DFT results

Calculations on Cs2SnCl3I in I4mm with PBEsol yield a CBM effective mass of 0.24 m0.
With r2SCAN, we obtain for NaSnAs in R3m a CBM effective mass of 0.29 m0.
Calculations on trigonal magnesium cadmium oxide Mg3CdO4 in P3m1 with PBEsol yield a CBM effective mass of 0.32 m0.
Calculations on AgCd2GaSe4 in I-42m with HSE06 yield a CBM effective mass of 0.11 m0.
With SCAN, we obtain for orthorhombic Ag2KMg2RbTe4 in C222 a CBM effective mass of 0.18 m0.
Calculations on rhombohedral Al5AsGaN5 in R3 with LDA yield a CBM effective mass of 0.24 m0.
With HLE17, we obtain for trigonal AsCl4P3Te4 in P3m1 a CBM effective mass of 0.31 m0.
Calculations on orthorhombic AgCuFr2Te4Ti in C222 with r2SCAN yield a CBM effective mass of 0.99 m0.
Calculations on MgZnPb2Br8 in C2/m with rVV10 yield a CBM effective mass of 0.54 m0.
With r2SCAN+D4, we obtain for rhombohedral BGa3P4 in R3m a CBM effective mass of 0.24 m0.
Calculations on tetragonal sodium lithium oxide NaLi3O2 in P-4m2 with PBEsol yield a CBM effective mass of 0.55 m0.
With SG4, we obtain for tetragonal cesium potassium telluride CsKTe in P42/mmc a CBM effective mass of 0.33 m0.
Calculations on rhombohedral lithium silver tantalum sulfide LiAgTa2S6 in R3 with mTASK yield a CBM effective mass of 0.51 m0.
Calculations on Sr2IrH5 in I4mm with r2SCAN (remark: doubtful) yield a CBM effective mass of 0.92 m0.
With PBEsol, we obtain for TaIrSi in F-43m a CBM effective mass of 0.24 m0.
Calculations on orthorhombic Be2Cd2STe3 in Pmm2 with AM05 yield a CBM effective mass of 0.15 m0.